Computed values

scalar-relativistic ωB97M-V gives a free pair of neutral germanium and osmium atoms (lowest state found, referenced to the free atoms) (remark: not checked against measurements) an energy relative to the separated atoms at R = 0.8 Å of 483.0 eV and an energy relative to the separated atoms at R = 0.9 Å of 293.4 eV.